Calculated properties

## Ga2MgSiAs4 (Ama2)
LDA results
remark: doubtful: it includes the strain energy of another functional's geometry
formation energy from the elements: -0.25 eV per atom

## Ga5P2AsSb2 (I-4m2)
PET-OMat-S (machine-learned potential) results
formation energy from the elements: -0.24 eV per atom

## Sc2Pr2SrO7 (I4/mmm)
MACE-MPA-0 (machine-learned potential) results
formation energy from the elements: -3.44 eV per atom

## IrScSi3 (I4mm)
PBEsol results
formation energy from the elements: -0.68 eV per atom

## BeNaAgSiSe4 (C2)
PBEsol results
formation energy from the elements: -0.53 eV per atom

## NbY3O7 (Pnma)
mBEEF results
remark: doubtful: it includes the strain energy of another functional's geometry
formation energy from the elements: -3.68 eV per atom

## Hf2TiS6 (P-31m)
r²SCAN results
remark: doubtful: it includes the strain energy of another functional's geometry
formation energy from the elements: -1.71 eV per atom

## PtHf3 (Pm-3n)
HSE06 results
remark: doubtful: it includes the strain energy of another functional's geometry
formation energy from the elements: -0.58 eV per atom

## MgHg3S4 (R3m)
MS0 results
formation energy from the elements: -0.50 eV per atom

## PtPdLa2Ge2N2 (P-4m2)
PBEsol results
formation energy from the elements: -1.02 eV per atom

## Zn2Si2AsP2Sb (P1)
r²SCAN results
formation energy from the elements: -0.24 eV per atom

## SnAl2ZnLa (I4mm)
r²SCAN results
formation energy from the elements: -0.41 eV per atom

## SnVW2S8 (Imm2)
LDA results
remark: doubtful: it includes the strain energy of another functional's geometry
formation energy from the elements: -0.71 eV per atom

## Rh2CaBa3O8 (P-3m1)
r²SCAN results
formation energy from the elements: -1.99 eV per atom

## LaGdO3 (P2/c)
SevenNet-0 (machine-learned potential) results
formation energy from the elements: -3.46 eV per atom

## MoZr3C4 (R-3m)
HSE06 results
formation energy from the elements: -0.74 eV per atom